crystal	case	functional	average Fe–N bond distance to the ligand ring [Å]	mean Fe–O(hydroxido) bond length [Å]	d_avg(Fe–OH₂) [Å]	n_HB donated to outer-shell waters	count of accepted hydrogen bonds from outer-sphere water
[Fe(CH3N5)2(OH)2(H2O)2]+ (solvent: water)	octahedral, sextet, ligand bound by 2 ring N, protonated at ring N ×2; ligand, in any protonation state: 5-aminotetrazolate	B3LYP-D4/C-PCM with 12 explicit outer waters	2.206	1.920	2.129	8	6
aqueous [Fe(C2H5N4)(OH)(H2O)4]³⁺	octahedral, sextet, ligand bound by 1 ring N, protonated at ring N ×2; ligand, in any protonation state: 3-amino-1,2,4-triazole	B3LYP-D4/C-PCM with 12 explicit outer waters	2.164	1.900	2.070	10	2